Calculations on the O atom (of those within 4 Å) whose 1s level changes most at an O vacancy (charge +2) in Ga-Zn-O in the amorphous phase (Ga:Zn at. ratio 1:2) with r2SCAN with a full core hole (remark: such values missed their lab check; a learned potential made the glass; most sites include a lasting rearrangement of the glass) yield a mean O K-edge absorption onset over 31 sites (cross-section threshold 0.25 Mb, 1 eV broadening, calibrated to the measured ZnO peak) of 532.19 eV, a minimum O K-edge absorption onset over 31 sites (cross-section threshold 0.25 Mb, 1 eV broadening, calibrated to the measured ZnO peak) of 530.85 eV, an onset energy E_onset of the O K absorption edge at 0.25 Mb (largest of 31 site values, 1 eV broadening, calibrated against the measured ZnO peak) of 533.05 eV, a 1σ scatter of the O K-edge XAS onset over 31 sites of 0.49 eV, an O K-edge absorption onset averaged over the 5 sites bonded to 2 Ga and 1 Zn (0.25 Mb threshold, 1 eV broadening, calibrated to the measured ZnO peak) of 532.42 eV and an O K-edge absorption onset averaged over the 4 sites bonded to 2 Ga and 2 Zn (0.25 Mb threshold, 1 eV broadening, calibrated to the measured ZnO peak) of 532.59 eV. With DD-PBE0 on HSE06 geometries, we obtain for a silicon substitutional on phosphorus (SiP) in zinc-blende InP (charge 0, spin 1/2, about Cs symmetry, nucleus: P with 4 In at 2.56 to 2.59 Å, 4.14 Å from the atom with the most spin, mean of 2 alike) (remark: sensitive to the k-mesh; the isotropic part lacks core polarization) an A_iso(³¹P) of 17.9 MHz and a b(³¹P) (A∥ = a + 2b) of 20.1 MHz. Calculations on an O atom (neighbours Zn at 1.95 Å (which has 2 O), Zn at 2.06 Å (4 O), In at 2.23 Å (6 O), In at 2.28 Å (6 O); 3.77 Å from the defect) at an O vacancy holding one H (charge 0; as H on metal; the missing O was bonded to 1 In and 2 Zn; nearest metals Zn at 1.9 Å, In at 2.2 Å, Zn at 2.2 Å, In at 2.8 Å and Zn at 3.1 Å) in amorphous phase of In-Ga-Zn-O with 2:1:3 cation stoichiometry with LAK on r2SCAN geometries (remark: not checked against measurements; a learned potential made the glass; it may ionize in a larger cell; this form is never the stable one in HSE06) yield a one-third of the trace of the ¹⁷O hyperfine tensor of -64.7 MHz, a principal value of A(¹⁷O) with the smallest magnitude of -54.7 MHz, an intermediate-magnitude principal component of the oxygen-17 hyperfine interaction of -54.9 MHz and an oxygen-17 principal hyperfine parameter A of largest magnitude of -84.5 MHz. Calculations on tantalum at an interstitial site (Ta_i) in alpha-Al2O3 (charge +1, spin 1, about S6 symmetry, nucleus: Al with 6 O at 1.83 to 1.98 Å, 3.69 Å from the atom with the most spin, mean of 6 alike) with PBEsol on HSE06 geometries yield a site spin magnetisation (Voronoi-cell integration) of 0.004 electrons. With r2SCAN+rVV10//rev-vdW-DF2, we obtain for the reaction (CH3)2NNH2* → N(CH3)2* + NH2* on Ir(111) precovered with 1.9 (EtCp) per nm² (1.61 nm² cell) (remark: the same calculation in rev-vdW-DF2 missed its lab check on clean surfaces' barriers) a barrier height from the adsorbed reactant to the transition state of 0.19 eV. Calculations on thermal atomic layer deposition of Ru on Ru(10-11) using Ru(EtCp)2 and N2H4 (doses: 10 Pa for 2 s then 100 Pa for 10 s, with 5 s purges) with a mean-field microkinetic model on RPBE//rev-vdW-DF2 (worse than guessing on published processes) (remark: this model missed its lab check; the model has no sink for the precursor's carbon, so any that stays limits growth; no growth of Ru; that may be false, as this functional puts deposition too far uphill) yield a net growth per cycle of ruthenium at a deposition temperature of 100 °C of 0.00 atoms/nm², a net growth per cycle of ruthenium at a deposition temperature of 200 °C of 0.00 atoms/nm², a net growth per cycle of ruthenium at a deposition temperature of 300 °C of 0.00 atoms/nm² and a net growth per cycle of ruthenium at a deposition temperature of 400 °C of 0.00 atoms/nm². Calculations on the aqueous cleavage of the Ge-Ge bond of Ge(GeH3)3-GeH3 (a cluster model of germanium) by NH2O⁻ (3 further explicit waters, etchant at 1 mol/L, direct path with no adduct) with ωB97M-V/SMD//B3LYP-D4 (remark: this method missed its lab check; no saddle was found, so a constrained structure stands in for it) yield a G(TS1) − G(separated reactants) for Ge-O formation and Ge-Ge cleavage at 25 °C of 87.8 kJ/mol. Calculations on the etch step (*O)SiF3 + COF2(g) → *OCOF + SiF4(g) (COF2 breaking the last Si-O back bond; once the site has reacted with 2 HF) on a-SiO2 with 4.1 F atoms/nm² (four-coordinate Si site, Si-F = 1.56/1.57/1.57 Å and Si-O = 1.60 Å in the initial state, 1.60 Å bond dissociates, 1.45 nm² periodic cell) with rev-vdW-DF2//r2SCAN+rVV10 (remark: not checked against measurements; a better way to the gas may need less; one patch of a glass that a learned potential made; one site of one small amorphous model; the surface is metastable, as it has a lower form) yield a desorption energy of the gas-phase product of 0.33 eV. Calculations on thermal ALD of Cu on Cu(111) from Cu(P(CH3)3)Cp, then H2 (doses: 10 Pa for 2 s then 100 Pa for 10 s, with 5 s purges) with a mean-field microkinetic model on r2SCAN+rVV10//rev-vdW-DF2 (worse than guessing on published processes) (remark: this model missed its lab check; the precursor already loosens a ligand as it lands; the model has no sink for the precursor's carbon, so any that stays limits growth; self-limited growth) yield a net growth per cycle of copper at a deposition temperature of 100 °C of 0.81 atoms/nm², a net growth per cycle of copper at a deposition temperature of 200 °C of 2.6 atoms/nm², a net growth per cycle of copper at a deposition temperature of 300 °C of 3.3 atoms/nm² and a net growth per cycle of copper at a deposition temperature of 400 °C of 4.8 atoms/nm². With harmonic transition-state theory on rev-vdW-DF2, we obtain for the reaction Mo(PhEt)2* + O* → Mo(cyclo[C(CHCH3)CHCHCHCHCH])(PhEt)* + OH* on Mo(321) precovered with 7.8 O per nm² (1.67 nm² cell, PhEt: ethylbenzene) (remark: this method missed its lab check on clean surfaces' barriers; a pose with a barely broken bond is lower; an adsorbate's ring lies on the surface, and has nearly left its metal; an adsorbed state may be short-lived; the layer rearranges into a higher form than its reference, and a lower one may exist; the barrier may be far too high, as the path may not begin at the reactant's lowest pose; only an estimate, as no saddle converged; may be too fast, as any rise to the separated fragments isn't counted) a log10 of the forward rate coefficient in s⁻¹ per surface site at 200 °C, for unit coverages of the reactants of -6.8, a log10 of the forward rate coefficient in s⁻¹ per surface site at 300 °C, for unit coverages of the reactants of -3.4 and a log10 of the forward rate coefficient in s⁻¹ per surface site at 400 °C, for unit coverages of the reactants of -1.0. With LAK with a full core hole on r2SCAN geometries, we obtain for an O atom (neighbours Ga at 1.84 Å (which has 5 O), Ga at 1.90 Å (5 O), In at 2.12 Å (6 O)) in amorphous In-Ga oxide (In:Ga = 1:2) (defect-free, quenched sample 4, 1 eV broadening, energy scale calibrated to ZnO's measured peak) (remark: not checked against measurements; a learned potential made the glass) an O K-edge σ_abs at peak 1 of 2 of 0.93 Mb and a σ_abs at O K-edge peak 2 of 2 of 0.79 Mb. With DFT (LDA), we obtain for a Ga2SeTe bilayer of GaSe-type layers in AbbA BaaB stacking, the lower layer Te-Ga-Ga-Se and the upper Se-Ga-Ga-Te from the bottom (stacking order: bottom → top, anions: uppercase) (remark: not checked against measurements) a vacuum-aligned VBM (upper-side vacuum) of -5.143 eV and an E_CBM w.r.t. the vacuum above the top surface of -4.073 eV.